Computed values

1. ZrAuCu2 [Pmm2]: DFT-HSE06 density of states N(E) averaged over approximately E_F ± 0.2 eV 0.454 states/eV per atom, avg. Fermi velocity v_F 5.470 10⁵ m/s
2. Ni2Cu2Al [I4/mmm]: DFT (LDA) density of states N(E) averaged over approximately E_F ± 0.2 eV 0.424 states/eV per atom
3. MgCuPdAu [Pmmm]: DFT-r2SCAN density of states N(E) averaged over approximately E_F ± 0.2 eV 0.210 states/eV per atom, avg. Fermi velocity v_F 8.286 10⁵ m/s, intraband plasma frequency ω_p (isotropic average) 5.772 eV, orientationally averaged ρλ figure of merit 15.76 10⁻¹⁶ Ω m²
4. Pt3Cd [Pm-3m]: DFT-HSE06 (remark: doubtful) density of states N(E) averaged over approximately E_F ± 0.2 eV 0.776 states/eV per atom, avg. Fermi velocity v_F 4.990 10⁵ m/s
5. MgSn2HgTe4 [P2/m]: DFT-r2SCAN density of states N(E) averaged over approximately E_F ± 0.2 eV 0.284 states/eV per atom, Voigt–Reuss–Hill shear modulus 16.76 GPa, polycrystalline Young's modulus (Hill) 44.85 GPa, Poisson's ratio from the Hill-averaged bulk and shear moduli 0.338, polycrystalline longitudinal sound velocity 3.185 km/s, v_t (polycrystal) 1.575 km/s
6. LiSeS7 [Cm]: rVV10 density of states N(E) averaged over approximately E_F ± 0.2 eV 0.272 states/eV per atom
7. NiPtCuAl [Pmmm]: DFT-PBEsol density of states N(E) averaged over approximately E_F ± 0.2 eV 0.272 states/eV per atom, Voigt–Reuss–Hill shear modulus 93.00 GPa, polycrystalline Young's modulus (Hill) 242.3 GPa, Poisson's ratio from the Hill-averaged bulk and shear moduli 0.303, polycrystalline longitudinal sound velocity 5.353 km/s, v_t (polycrystal) 2.846 km/s
8. BaCuGa [P-6m2]: HISS density of states N(E) averaged over approximately E_F ± 0.2 eV 0.643 states/eV per atom, avg. Fermi velocity v_F 5.529 10⁵ m/s
9. Zr2CoSi2 [Immm], on the lattice of Zr2PdSi2: BEEF-vdW density of states N(E) averaged over approximately E_F ± 0.2 eV 0.803 states/eV per atom
10. WAs2 [C2/m], +3% uniaxial strain along [010]: DFT (LDA) density of states N(E) averaged over approximately E_F ± 0.2 eV 0.441 states/eV per atom
11. Ca2LaC2 [R-3m]: rVV10 density of states N(E) averaged over approximately E_F ± 0.2 eV 1.586 states/eV per atom
12. CuYGe [P63mc]: AM05 density of states N(E) averaged over approximately E_F ± 0.2 eV 0.204 states/eV per atom
13. AuGeAs [P3m1]: DFT-r2SCAN density of states N(E) averaged over approximately E_F ± 0.2 eV 0.421 states/eV per atom, avg. Fermi velocity v_F 10.44 10⁵ m/s
14. AgAl [P2/m]: DFT-PBEsol density of states N(E) averaged over approximately E_F ± 0.2 eV 0.339 states/eV per atom, intraband plasma frequency ω_p (isotropic average) 7.183 eV, orientationally averaged ρλ figure of merit 9.708 10⁻¹⁶ Ω m²
15. MgPdAu6 [I4/mmm]: DFT-HSE06 density of states N(E) averaged over approximately E_F ± 0.2 eV 0.260 states/eV per atom
16. TaPt [Amm2], on the lattice of MoPt: AM05 density of states N(E) averaged over approximately E_F ± 0.2 eV 0.919 states/eV per atom
17. YNi2Ga [P6_3/mmc]: WC density of states N(E) averaged over approximately E_F ± 0.2 eV 0.583 states/eV per atom
18. TiSe2 (titanium diselenide) [P6_3mc], -0.8% biaxial strain in the (0001) plane: OFR2 density of states N(E) averaged over approximately E_F ± 0.2 eV 0.300 states/eV per atom
19. SnGeSi [P-3m1], +4.5% biaxial strain in the (0001) plane, other dimensions held: WC+SOC density of states N(E) averaged over approximately E_F ± 0.2 eV 0.067 states/eV per atom
20. Lu6AlGaN2 [Fm-3m], on the lattice of Sc6AlGaN2: DFT-r2SCAN density of states N(E) averaged over approximately E_F ± 0.2 eV 0.302 states/eV per atom
21. V2CGe [P63/mmc], at 6 GPa: MS-B86bl density of states N(E) averaged over approximately E_F ± 0.2 eV 0.559 states/eV per atom
22. Zr5TaSi4 [P4/m]: DFT-HSE06 density of states N(E) averaged over approximately E_F ± 0.2 eV 0.497 states/eV per atom
23. Ti3MoIr2 [Cmmm]: HISS density of states N(E) averaged over approximately E_F ± 0.2 eV 0.118 states/eV per atom, Voigt–Reuss–Hill shear modulus 142.8 GPa, polycrystalline Young's modulus (Hill) 360.3 GPa, Poisson's ratio from the Hill-averaged bulk and shear moduli 0.262, polycrystalline longitudinal sound velocity 6.138 km/s, v_t (polycrystal) 3.487 km/s
24. ReRh2 [Cmcm], -1% biaxial strain in the (010) plane: DFT-PBEsol density of states N(E) averaged over approximately E_F ± 0.2 eV 0.613 states/eV per atom, energy difference ΔE with respect to the unstrained lattice 6.036 meV atom⁻¹, mean in-plane stress (negative in compression) -7.229 GPa